Simulation summary

Crystal, Symmetry, Case, Method, Volume [Å³/atom]
TaVAsP, No. 44, -, PET-OMat-S (machine-learned potential), 16
SrCuYSe₃, No. 11, -, PBEsol, 24
MnCo, No. 51, at 8 GPa, PET-OMAD-S (machine-learned potential), 10
Pt₅Ag₃, No. 65, -, EAM (force field), 15